DFT results

An ordered monolayer of the phosphonic acid C11H23O3P (R-PO(OH)2 → RPO3H* + ½ H2, R = undec-10-enyl) on pristine Co(0001) (grafting density 3.81 molecules/nm², 1 per simulation cell) was studied in rev-vdW-DF2 (remark: this kind of calculation missed its lab check; such changes were mostly too negative), where its change in work function on coating equals -1.30 eV. Within ωB97M-V//ωB97X-D3(BJ), the gas-phase dissociation SnF3(NH2) → SnF2(NH2) + F (remark: not checked against measurements) is found to have a bond dissociation energy at 0 K of 4.65 eV. the aqueous cleavage of the Si-O bond of Si(NH2)3-OSiH3 (a cluster model of silicon oxynitride) by HF with H3O⁺ (3 further explicit waters, etchant at 1 mol/L, its parts already together, associative path) was studied in PBE0-D3(BJ)/SMD//B3LYP-D4 (remark: this method missed its lab check; in ωB97M-V/SMD it lies below a neighboring minimum, so is no barrier from that side), where its Gibbs energy of the second transition state relative to the separated reactants (2 H transfers, 25 °C) equals -70.6 kJ/mol and its Gibbs energy of the fourth transition state relative to the separated reactants (H transfer, 25 °C) equals -89.3 kJ/mol. Within HSE06 on r²SCAN geometries, an O atom (bonded to 1 In and 2 Ga; 3.67 Å from the defect) at interstitial H (charge -1; as a hydroxyl; nearest metals Ga at 2.4 Å, Ga at 2.5 Å, Zn at 2.5 Å, Zn at 2.7 Å and In at 2.9 Å) in a-InGaZnO4 at a low density of 5.53 g/cm³ (remark: such values missed their lab check; a learned potential made the glass; metals trap two of the electrons, and in HSE06 such forms are almost never as stable as charge +1; includes a lasting rearrangement of the glass) is found to have a quadrupole coupling C_Q of ¹⁷O of 5.75 MHz.